First-principles data

TlHCl2 [#11] by BEEF-vdW (remark: doubtful: it relaxed to a cell whose proportions differ from the given one's by over 8%) => E_f -0.87 eV/atom
RhBaRbF6 [#216] by MS2 (remark: doubtful: it includes the strain energy of another functional's geometry) => E_f -2.63 eV/atom
double perovskite barium ferromolybdate [#225] by WC (remark: doubtful: it includes the strain energy of another functional's geometry) => E_f -2.39 eV/atom
PbCd2Se2Te [#156] by r2SCAN meta-GGA => E_f -0.56 eV/atom
CdK2Cl2Br2 [#139] by PET-OMat-S (machine-learned potential) => E_f -1.62 eV/atom
Zn2Ni5Cu [#139] by MACE-MPA-0 (machine-learned potential) => E_f -0.11 eV/atom
AgSr5 [#123] by r²SCAN+D3(BJ)-ATM => E_f -0.06 eV/atom
AlAu8 [#12] by TM => E_f -0.09 eV/atom
Al6Ir2Nb [#69] by mBEEF => E_f -0.61 eV/atom
ordered AlAs0.875Sb0.125 [#121] by SOGGA => E_f -0.30 eV/atom
Sr2TeBr2 [#166] by r²SCAN+rVV10 => E_f -2.35 eV/atom
Ru5MoTaW [#8] by HSE06 hybrid DFT => E_f -0.13 eV/atom
AgW6Se8 [#148] by OFR2 (remark: doubtful: it includes the strain energy of another functional's geometry) => E_f -0.31 eV/atom
GaIn2BAs4 [#121] by r2SCAN meta-GGA => E_f -0.19 eV/atom
ordered MoSn0.5Ge0.5 [#160] by r2SCAN meta-GGA => E_f 0.34 eV/atom
Y2CI2 [P-3m1] by rev-vdW-DF2 => E_f -1.26 eV/atom